hydroxylated α-Al2O3(0001), with 15.3 bridging OH per nm², reaction O-H* + SiMe3(NC4H8) → O-SiMe3* + pyrrolidine (first ligand exchange), 1.37 nm² cell by ωB97M-V//r2SCAN+rVV10 (remark: r2SCAN+rVV10 missed its lab check on barriers) -> barrier height referenced to the adsorbed state 2.03 eV, energy of the transition state above the separated reactants 1.06 eV, reverse activation energy from the adsorbed products 2.10 eV, overall reaction barrier, maximum energy rise from any state to a subsequent state, including product desorption 2.03 eV
reaction of the OH⁻ ion with SiH(GeH3)F-H (a cluster model of SiGe) in water that breaks the Si-H bond, associative pathway, 3 additional explicit waters, etchant concentration 1 mol/L by ωB97M-V/C-PCM//B3LYP-D4 (remark: this method missed its lab check; no saddle was found, so a constrained structure stands in for it) -> Gibbs free energy change ΔG on going from the separated reactants to the second TS (Si–H scission) at 25 °C 21.5 kJ mol⁻¹
β-Si3N4(0001) with 6.0 NH2 and 6.0 NH per nm², band of the antisymmetric N-H stretch of weakly hydrogen-bonded NH2 bonded to Si (2 modes per cell) at the reacting site before the step N-H* + SiMe3Cl → N-SiMe2Cl* + CH4, 1.5 nm² cell by r2SCAN+rVV10 -> mean length of the bonds involved in the stretch 1.011 Å, bond-projected interatomic force constant in Cartesian coordinates 41.9 eV/Å², hydrogen-bonding distance r(H···N) 2.24 Å
disilicon dinitride oxide (space group Cmc2_1, #36), complex of an oxygen-on-nitrogen antisite and interstitial hydrogen (O_N–H_i), charge 0, atom: O with 2 Si at 1.63 Å, part of the defect by HSE06 ΔSCF on r2SCAN geometries (remark: such values missed their lab check) -> ΔE_B(O 1s) relative to the perfect crystal 0.26 eV
OH-terminated amorphous SiO2 (4.1 OH nm⁻²), Cl atom (in C2H6ClSi; bonded to Si; accepting an H bond from O) of the adsorbed product of the step O-H* + SiMe3Cl → O-SiMe2Cl* + CH4, adsorbed at a surface density of 0.69 × 10¹⁴ per cm² by r2SCAN ΔSCF on r2SCAN+rVV10 geometries (remark: its lab check passed, but had no case like this; one small patch, and a learned potential made the glass; the surface is metastable, as it has a lower form; the product may have lower forms) -> Cl 2p3/2 binding energy (referenced to the vacuum level of the adsorbate-free surface, calibrated to one measured line) 205.66 eV
t-phase ZrO2 (P42/nmc) with 3.12% Ca (cation-site basis) and 1.56% compensating O vacancies (O-site basis), in-plane lattice fixed to the polar phase's (111) plane at -1% biaxial strain, most stable orientation of this phase, one Zr31CaO63 special quasirandom structure by r2SCAN+rVV10 (remark: not checked against measurements) -> mean high-frequency relative permittivity 5.04
CuH⁺ + H + 2e⁻ channel in electron ionization of gaseous CuH2 by r2SCAN-D4//ωB97X-D3(BJ) (remark: not checked against measurements) -> thermochemical threshold at 0 K 11.06 eV
a free-standing (100) film of 6 cation layers cut from antipolar orthorhombic (Pbca) ZrO2, indexed on a 10.1 × 5.3 × 5.1 Å cell, with 3 H2O taken up on each face per 27 Å² cell by HSE06 on r2SCAN+rVV10 geometries (remark: not checked against measurements; some molecules are loosely bound and turn easily; sensitive to the arrangement of H; the k-mesh can miss a band edge) -> ionization energy averaged over both surfaces 7.31 eV, electron affinity E_vac − E_C (avg. of both sides) 1.71 eV, calculated energy gap (counting any surface states) 5.6 eV
silicon, complex of a substitutional zinc impurity and interstitial fluorine (Zn_Si–F_i), defect charge +1, C1 point symmetry by HSE06 at r2SCAN's lattice -> F–Si bond length at the defect (64-site supercell, single k-point) 1.638 Å
amorphous InGaZnO4 (cooled at 3 K/ps), O atom (bonded to 1 Ga and 3 Zn; 3.97 Å from the defect) at interstitial H (charge -1; as H on metal; nearest metals Zn at 1.8 Å, In at 1.9 Å, Zn at 2.5 Å, In at 3.4 Å and Zn at 3.5 Å) by LAK on r2SCAN geometries (remark: such values missed their lab check; a learned potential made the glass; usually not the lowest form at this charge; includes a lasting rearrangement of the glass) -> C_Q(¹⁷O) 2.00 MHz
amorphous In2O3, O atom (of a hydroxyl; neighbours In at 2.14 Å (which has 5 O), In at 2.25 Å (6 O); H at 0.989 Å; 0.99 Å from the defect) at interstitial H (charge +1; as a hydroxyl; nearest metals In at 2.7 Å, In at 2.7 Å, In at 2.8 Å, In at 3.1 Å and In at 3.3 Å) by r²SCAN (remark: such values missed their lab check; a learned potential made the glass; includes a lasting rearrangement of the glass) -> C_Q(¹⁷O) -5.05 MHz, η (EFG) 0.70
fluorite calcium fluoride, boron-on-calcium substitution (BCa) by DD-RSH-CAM (remark: a further charge may be stable; this method missed its lab check) -> maximum stable charge state 1 e
Rh(SiH3)(CO)⁻ + CO channel of dissociative attachment to Rh(SiH3)(CO)2 in the gas phase by CCSD(T)//ωB97X-D3(BJ) (remark: not checked against measurements) -> thermochemical threshold at 0 K 0.12 eV
bare Rh(111) slab, C atom (bonded to H, C and 2 Co) of intact adsorbed dicobalt hexacarbonyl tert-butylacetylene, adsorbed at a surface density of 1.01 × 10¹⁴ per cm² by PBEsol ΔSCF on r2SCAN+rVV10 geometries (remark: its lab check passed, but had no case like this; at best metastable, as a reacted form is lower) -> C 1s core-level binding energy (CLBE, Fermi-level reference, aligned to one measured peak) 283.73 eV
W(110) (clean surface), reaction Mo(NtBu)2(NMe2)2 → Mo(NtBu)(NMe2)2* + NtBu* (Mo(NtBu)2(NMe2)2 = bis(tert-butylimido)bis(dimethylamido)molybdenum) at a full inhibitor layer of pyridine (bound by pyridine → C5H4N* + ½ H2; 4.7 per nm²), 1.48 nm² supercell, gas pressure 10 Pa by transition-state theory on optB88-vdW//r2SCAN+rVV10 (remark: not checked against measurements; a surface atom is drawn up, over an unknown barrier; from a constrained structure, not a true saddle; with estimated vibrations) -> log10(k/s⁻¹) from the adsorbed state at 250 °C -47.3
the aqueous cleavage of the Si-O bond of Si(OSiH3)2(OH)-OSiH3 (a cluster model of SiO2) by water (helped by HF), 3 further explicit waters, etchant at 1 mol/L, associative path by LC-ωPBE-D3(BJ)/SMD//B3LYP-D4 (remark: this method missed its lab check) -> ΔG of the reactant complex vs. separated reactants (25 °C) 29.3 kJ mol⁻¹, Gibbs free energy change at 25 °C from the separated reactants to transition state 1 (Si-O bond-forming step) 67.4 kJ mol⁻¹, ΔG_IM relative to the sum of the isolated reactants (adduct intermediate, T = 25 °C) 62.5 kJ mol⁻¹, relative Gibbs energy of TS2 at 25 °C (Si-O cleavage and 2 H transfers, separated reactants set to zero) 83.2 kJ mol⁻¹, relative free energy of the product complex (PC) at 25 °C, with the sum of the isolated reactants set to zero 40.7 kJ mol⁻¹